DFT results

Compound; Case; Theory; Remark; Result
helium–rhodium neutral-atom pair in isolation; lowest state found, head-on (180° c.m. scattering), c.m. energies; scalar-relativistic Hartree-Fock; not checked against measurements; "r_min(E = 1 eV) 1.721 angstrom; r_min(E = 3 eV) 1.413 angstrom; r_min(E = 10 eV) 1.112 angstrom; r_min(E = 30 eV) 0.868 angstrom; r_min(E = 100 eV) 0.626 angstrom; r_min(E = 300 eV) 0.4415 angstrom"
nitrogen–gold neutral-atom pair in isolation; lowest state found, head-on (180° c.m. scattering), c.m. energies; scalar-relativistic ωB97M-V; not checked against measurements; "r_min(E = 1 eV) 1.512 angstrom; r_min(E = 3 eV) 1.433 angstrom; r_min(E = 10 eV) 1.286 angstrom; r_min(E = 30 eV) 1.105 angstrom; r_min(E = 100 eV) 0.879 angstrom; r_min(E = 300 eV) 0.678 angstrom"
silicon–indium neutral-atom pair in isolation; lowest state found, head-on (180° c.m. scattering), c.m. energies; scalar-relativistic LDA; not checked against measurements; "r_min(E = 1000 eV) 0.543 angstrom; r_min(E = 3000 eV) 0.3685 angstrom"
an isolated pair of neutral Cr and Ir atoms; lowest electronic state found, head-on collision, by centre-of-mass energy; scalar-relativistic r²SCAN; not checked against measurements; "r_min(E = 300 eV) 0.850 angstrom; r_min(E = 1000 eV) 0.640 angstrom; r_min(E = 3000 eV) 0.4609 angstrom"
nitrogen–titanium neutral-atom pair in isolation; lowest state found, head-on (180° c.m. scattering), c.m. energies; scalar-relativistic r²SCAN; "not checked against measurements; r2SCAN's free Ti atom has a configuration that isn't the lowest in CCSD(T)"; "r_min(E = 1 eV) 1.199 angstrom; r_min(E = 3 eV) 1.157 angstrom; r_min(E = 10 eV) 1.057 angstrom; r_min(E = 30 eV) 0.912 angstrom; r_min(E = 100 eV) 0.722 angstrom"
an isolated pair of neutral Kr and Bi atoms; lowest electronic state found, head-on collision, by centre-of-mass energy; scalar-relativistic r²SCAN; "not checked against measurements; lacks spin-orbit coupling, which matters here"; "r_min(E = 1 eV) 2.793 angstrom; r_min(E = 3 eV) 2.337 angstrom; r_min(E = 10 eV) 1.924 angstrom; r_min(E = 30 eV) 1.600 angstrom; r_min(E = 100 eV) 1.262 angstrom"
fluorine–argon neutral-atom pair in isolation; lowest state found, head-on (180° c.m. scattering), c.m. energies; scalar-relativistic MP2; not checked against measurements; "r_min(E = 1000 eV) 0.3593 angstrom; r_min(E = 3000 eV) 0.2202 angstrom"
barium–tungsten neutral-atom pair in isolation; lowest state found, head-on (180° c.m. scattering), c.m. energies; scalar-relativistic ωB97M-V; "not checked against measurements; lacks spin-orbit coupling, which matters here"; "r_min(E = 1 eV) 2.160 angstrom; r_min(E = 3 eV) 1.992 angstrom; r_min(E = 10 eV) 1.777 angstrom; r_min(E = 30 eV) 1.549 angstrom; r_min(E = 100 eV) 1.270 angstrom"
neon–scandium neutral-atom pair in isolation; lowest state found, head-on (180° c.m. scattering), c.m. energies; scalar-relativistic CCSD(T); not checked against measurements; "r_min(E = 1000 eV) 0.3946 angstrom; r_min(E = 3000 eV) 0.241 angstrom"
an isolated pair of neutral Sc and Os atoms; lowest electronic state found, head-on collision, by centre-of-mass energy; scalar-relativistic ωB97M-V; "not checked against measurements; lacks spin-orbit coupling, which matters here"; "r_min(E = 1 eV) 1.634 angstrom; r_min(E = 3 eV) 1.564 angstrom; r_min(E = 10 eV) 1.439 angstrom; r_min(E = 30 eV) 1.274 angstrom; r_min(E = 100 eV) 1.053 angstrom"
nitrogen–indium neutral-atom pair in isolation; lowest state found, head-on (180° c.m. scattering), c.m. energies; scalar-relativistic MP2; not checked against measurements; "r_min(E = 1 eV) 1.605 angstrom; r_min(E = 3 eV) 1.490 angstrom; r_min(E = 10 eV) 1.317 angstrom; r_min(E = 30 eV) 1.113 angstrom; r_min(E = 100 eV) 0.863 angstrom; r_min(E = 300 eV) 0.649 angstrom"
magnesium–calcium neutral-atom pair in isolation; lowest state found, head-on (180° c.m. scattering), c.m. energies; scalar-relativistic Hartree-Fock; not checked against measurements; "r_min(E = 1 eV) 2.838 angstrom; r_min(E = 3 eV) 2.253 angstrom; r_min(E = 10 eV) 1.658 angstrom; r_min(E = 30 eV) 1.273 angstrom; r_min(E = 100 eV) 0.921 angstrom; r_min(E = 300 eV) 0.631 angstrom"
magnesium–chromium neutral-atom pair in isolation; lowest state found, head-on (180° c.m. scattering), c.m. energies; scalar-relativistic PBE0; not checked against measurements; "r_min(E = 1 eV) 2.109 angstrom; r_min(E = 3 eV) 1.851 angstrom; r_min(E = 10 eV) 1.492 angstrom; r_min(E = 30 eV) 1.183 angstrom; r_min(E = 100 eV) 0.897 angstrom; r_min(E = 300 eV) 0.633 angstrom"
iridium–gold neutral-atom pair in isolation; lowest state found, head-on (180° c.m. scattering), c.m. energies; scalar-relativistic MP2; "not checked against measurements; lacks spin-orbit coupling, which matters here"; r_min(E = 100 eV) 1.259 angstrom
an isolated pair of neutral Ag and Bi atoms; lowest electronic state found, head-on collision, by centre-of-mass energy; scalar-relativistic ωB97M-V; not checked against measurements; "r_min(E = 300 eV) 1.026 angstrom; r_min(E = 1000 eV) 0.768 angstrom; r_min(E = 3000 eV) 0.564 angstrom"
an isolated pair of neutral Na and Cs atoms; lowest electronic state found, head-on collision, by centre-of-mass energy; scalar-relativistic Hartree-Fock; not checked against measurements; r_min(E = 1000 eV) 0.527 angstrom
lithium–boron neutral-atom pair in isolation; lowest state found, head-on (180° c.m. scattering), c.m. energies; scalar-relativistic PBE0; not checked against measurements; "r_min(E = 1000 eV) 0.1211 angstrom; r_min(E = 3000 eV) 0.0539 angstrom"
magnesium–lutetium neutral-atom pair in isolation; lowest state found, head-on (180° c.m. scattering), c.m. energies; scalar-relativistic LDA; not checked against measurements; "r_min(E = 1 eV) 2.315 angstrom; r_min(E = 3 eV) 2.018 angstrom; r_min(E = 10 eV) 1.634 angstrom; r_min(E = 30 eV) 1.317 angstrom; r_min(E = 100 eV) 1.007 angstrom; r_min(E = 300 eV) 0.750 angstrom"
oxygen–magnesium neutral-atom pair in isolation; lowest state found, head-on (180° c.m. scattering), c.m. energies; scalar-relativistic MP2; "not checked against measurements; less sure, as one determinant describes the pair poorly"; "r_min(E = 1 eV) 1.380 angstrom; r_min(E = 3 eV) 1.305 angstrom"
an isolated pair of neutral C and Na atoms; lowest electronic state found, head-on collision, by centre-of-mass energy; scalar-relativistic MP2; not checked against measurements; "r_min(E = 1000 eV) 0.2581 angstrom; r_min(E = 3000 eV) 0.1402 angstrom"
phosphorus–rhodium neutral-atom pair in isolation; lowest state found, head-on (180° c.m. scattering), c.m. energies; scalar-relativistic MP2; not checked against measurements; "r_min(E = 10 eV) 1.384 angstrom; r_min(E = 30 eV) 1.220 angstrom; r_min(E = 100 eV) 0.994 angstrom; r_min(E = 300 eV) 0.777 angstrom; r_min(E = 1000 eV) 0.538 angstrom; r_min(E = 3000 eV) 0.367 angstrom"
sodium–technetium neutral-atom pair in isolation; lowest state found, head-on (180° c.m. scattering), c.m. energies; scalar-relativistic PBE0; not checked against measurements; "r_min(E = 1 eV) 2.035 angstrom; r_min(E = 3 eV) 1.827 angstrom; r_min(E = 10 eV) 1.518 angstrom; r_min(E = 30 eV) 1.249 angstrom; r_min(E = 100 eV) 0.954 angstrom; r_min(E = 300 eV) 0.702 angstrom"
yttrium–palladium neutral-atom pair in isolation; lowest state found, head-on (180° c.m. scattering), c.m. energies; scalar-relativistic Hartree-Fock; not checked against measurements; "r_min(E = 1 eV) 1.961 angstrom; r_min(E = 3 eV) 1.824 angstrom; r_min(E = 10 eV) 1.616 angstrom; r_min(E = 30 eV) 1.394 angstrom; r_min(E = 100 eV) 1.136 angstrom; r_min(E = 300 eV) 0.912 angstrom"
magnesium–tellurium neutral-atom pair in isolation; lowest state found, head-on (180° c.m. scattering), c.m. energies; scalar-relativistic r²SCAN; "not checked against measurements; the basis may hold a barely bound electron too tightly"; r_min(E = 3000 eV) 0.3569 angstrom
argon–barium neutral-atom pair in isolation; lowest state found, head-on (180° c.m. scattering), c.m. energies; scalar-relativistic ωB97M-V; not checked against measurements; "r_min(E = 1000 eV) 0.600 angstrom; r_min(E = 3000 eV) 0.4089 angstrom"
boron–osmium neutral-atom pair in isolation; lowest state found, head-on (180° c.m. scattering), c.m. energies; scalar-relativistic ωB97M-V; "not checked against measurements; lacks spin-orbit coupling, which matters here"; "r_min(E = 1 eV) 1.363 angstrom; r_min(E = 3 eV) 1.312 angstrom; r_min(E = 10 eV) 1.199 angstrom; r_min(E = 30 eV) 1.039 angstrom; r_min(E = 100 eV) 0.819 angstrom; r_min(E = 300 eV) 0.616 angstrom"
calcium–xenon neutral-atom pair in isolation; lowest state found, head-on (180° c.m. scattering), c.m. energies; scalar-relativistic ωB97M-V; not checked against measurements; "r_min(E = 1000 eV) 0.610 angstrom; r_min(E = 3000 eV) 0.419 angstrom"
boron–tungsten neutral-atom pair in isolation; lowest state found, head-on (180° c.m. scattering), c.m. energies; scalar-relativistic LDA; not checked against measurements; "r_min(E = 1000 eV) 0.4146 angstrom; r_min(E = 3000 eV) 0.2708 angstrom"
an isolated pair of neutral Sr and Pb atoms; lowest electronic state found, head-on collision, by centre-of-mass energy; scalar-relativistic ωB97M-V; "not checked against measurements; lacks spin-orbit coupling, which matters here"; "r_min(E = 1 eV) 2.470 angstrom; r_min(E = 3 eV) 2.258 angstrom; r_min(E = 10 eV) 1.910 angstrom; r_min(E = 30 eV) 1.596 angstrom; r_min(E = 100 eV) 1.262 angstrom"
rubidium–zirconium neutral-atom pair in isolation; lowest state found, head-on (180° c.m. scattering), c.m. energies; scalar-relativistic LDA; not checked against measurements; "r_min(E = 1000 eV) 0.637 angstrom; r_min(E = 3000 eV) 0.4579 angstrom"
an isolated pair of neutral Te and Re atoms; lowest electronic state found, head-on collision, by centre-of-mass energy; scalar-relativistic MP2; "not checked against measurements; lacks spin-orbit coupling, which matters here"; "r_min(E = 1 eV) 1.990 angstrom; r_min(E = 3 eV) 1.904 angstrom; r_min(E = 10 eV) 1.736 angstrom; r_min(E = 30 eV) 1.533 angstrom; r_min(E = 100 eV) 1.259 angstrom"
sulfur–vanadium neutral-atom pair in isolation; lowest state found, head-on (180° c.m. scattering), c.m. energies; scalar-relativistic ωB97M-V; not checked against measurements; "r_min(E = 1000 eV) 0.4602 angstrom; r_min(E = 3000 eV) 0.3018 angstrom"